DFT results

formula, symmetry, system, functional, result
LiReN2, P63/mmc, temperature: 300, r2SCAN, "Λ at κ_cum/κL = 0.5 (r2SCAN phonon BTE, 300 K) 89.6 nm"
Ti2WS8, P21/m, -, r2SCAN+rVV10, "Λ at κ_cum/κL = 0.5 (r2SCAN phonon BTE, 300 K) 77.6 nm; average LTC at room temperature excluding isotope scattering, from r2SCAN Boltzmann transport calculations 13.97 W/m·K; Γ_4ph/Γ_total of heat-carrying phonons at room temperature (r2SCAN, BTE) 10 %"
1T-ZrS2, P-3m1, -, r2SCAN+rVV10, "Λ at κ_cum/κL = 0.5 (r2SCAN phonon BTE, 300 K) 78.7 nm; average LTC at room temperature excluding isotope scattering, from r2SCAN Boltzmann transport calculations 12.44 W/m·K; Γ_4ph/Γ_total of heat-carrying phonons at room temperature (r2SCAN, BTE) 7 %; vdW-corrected r2SCAN phonon thermal conductivity κph in the direction of best heat conduction at room temperature 16.7 W/m·K"
LiAlB2O5, C2/c, -, r2SCAN, "Λ at κ_cum/κL = 0.5 (r2SCAN phonon BTE, 300 K) 18.9 nm; Γ_4ph/Γ_total of heat-carrying phonons at room temperature (r2SCAN, BTE) 27 %"
ThCu2P2, P-3m1, temperature: 300, r2SCAN, "Λ at κ_cum/κL = 0.5 (r2SCAN phonon BTE, 300 K) 44.1 nm"
BaCuScS3, Cmcm, temperature: 300, r2SCAN+rVV10, "Λ at κ_cum/κL = 0.5 (r2SCAN phonon BTE, 300 K) 20.9 nm"
lithium uranate, C2/m, temperature: 300, r2SCAN, "Λ at κ_cum/κL = 0.5 (r2SCAN phonon BTE, 300 K) 31.1 nm"
tantalum dioxybromide, Cmcm, -, r2SCAN+rVV10, "Λ at κ_cum/κL = 0.5 (r2SCAN phonon BTE, 300 K) 23.1 nm; average LTC at room temperature excluding isotope scattering, from r2SCAN Boltzmann transport calculations 7.98 W/m·K; Γ_4ph/Γ_total of heat-carrying phonons at room temperature (r2SCAN, BTE) 10 %; vdW-corrected r2SCAN phonon thermal conductivity κph in the direction of best heat conduction at room temperature 11.6 W/m·K"
RbLaO2, R-3m, temperature: 300, r2SCAN, "Λ at κ_cum/κL = 0.5 (r2SCAN phonon BTE, 300 K) 11.0 nm"
Nd2Si2O7, P21/c, -, r2SCAN, "Λ at κ_cum/κL = 0.5 (r2SCAN phonon BTE, 300 K) 27.2 nm; Γ_4ph/Γ_total of heat-carrying phonons at room temperature (r2SCAN, BTE) 6 %"
BaTm2Se4, Pnma, -, r2SCAN+rVV10, "Λ at κ_cum/κL = 0.5 (r2SCAN phonon BTE, 300 K) 28.2 nm; average LTC at room temperature excluding isotope scattering, from r2SCAN Boltzmann transport calculations 2.59 W/m·K; Γ_4ph/Γ_total of heat-carrying phonons at room temperature (r2SCAN, BTE) 5 %; LTC in the direction of easiest heat flow at room temperature from the phonon Boltzmann equation at the r2SCAN level 3.91 W/m·K"
CsYS2, P63/mmc, temperature: 300, r2SCAN, "Λ at κ_cum/κL = 0.5 (r2SCAN phonon BTE, 300 K) 19.8 nm"